At the PBE0@PBE level, nitrogen-site carbon (site 6 of 8) in Ge<sub>3</sub>Si<sub>3</sub>N<sub>8</sub> [Pm, monoclinic] (1 in 16) shows a calculated gap between the highest occupied and lowest unoccupied levels of 2.659 eV, a total spin moment m<sub>s</sub> of the cell of 1 μB and a maximum atom-resolved spin moment of 0.227 μB.
According to PBE, Cd<sub>5</sub>S<sub>3</sub>Se<sub>2</sub>(11-20) surface [R3m, rhombohedral] (6.4 Å film) has an IP of 5.80 eV.
At the PET-OMat-S (machine-learned potential) level, YAuGe(11-20) surface [P6<sub>3</sub>mc, hexagonal] (8.8 Å film) shows a γ<sub>surf</sub> of 1.16 J/m².
At the PBE level, Nb<sub>3</sub>Sn(111) surface [Pm-3m, cubic] (9.6 Å film) shows a vacuum work function of 4.22 eV.
At the LDA level, a sheet of YBr [P-3m1] (1 layer) shows a near-Fermi-level density of states (DOS, window half-width ≈ 0.2 eV) of 1.369 states/eV per atom.
According to r2SCAN, GeSi<sub>9</sub> [Cm, monoclinic] has a lattice parameter a of 6.690 Å, a unit-cell parameter b of 3.864 Å and a lattice constant c of 15.90 Å.
According to LDA, L12 Ni3Pt [Pm-3m] has a magnetic moment of 0.60 μ_B/atom. As measured, it has a saturation moment per atom of 0.415 μB (Cu3Au type, 0 K, ordered state).
At the MACE-MPA-0+D3(BJ) (machine-learned potential) level, InScO<sub>3</sub>(100) surface [C2/m, monoclinic] (17.2 Å film) shows a γ<sub>surf</sub> of 1.20 J/m².
At the HSE06 level, LuGaO<sub>3</sub>(001) surface [C2/m, monoclinic] (11.9 Å film) shows an IP of 7.42 eV.
According to WC, TiBrCl(101) surface [P4/nmm, tetragonal] (10.8 Å film) has a maximum atom-resolved spin moment of 2.184 μB.
At the PET-OMAD-S (machine-learned potential) level, InGaAs<sub>2</sub>(11-20) surface [P3m1, trigonal] (4.1 Å film) shows a γ<sub>surf</sub> of 0.45 J/m².
According to PBE, Br substituting for S (site 2 of 5) in HgMg4S5 [Cm] (1 in 15) has a calculated largest E<sub>g</sub> near the Fermi energy of 1.627 eV and a calculated gap between the highest occupied and lowest unoccupied levels of 0.000 eV.
According to PET-OMat-S (machine-learned potential), WMo<sub>2</sub>(001) surface [Fmmm, orthorhombic] (6.6 Å film) has a γ<sub>surf</sub> of 2.83 J/m².
According to PBE, PtNi5 [Pmmm] has a volume of 11.8 Å³ per atom.
According to RPBE, Ti<sub>3</sub>CrFe<sub>4</sub>S<sub>8</sub> [P-3m1, trigonal] (remark: doubtful) has a near-Fermi-level density of states (DOS, window half-width ≈ 0.4 eV) of 0.698 states/eV per atom, a spin polarization near the Fermi level of -64.44 % and a maximum atom-resolved spin moment of 2.851 μB.
According to LDA, K<sub>2</sub>PtH<sub>4</sub>(100) surface [I4/mmm, tetragonal] (11.4 Å film) has a calculated minimum direct energy gap of 2.474 eV.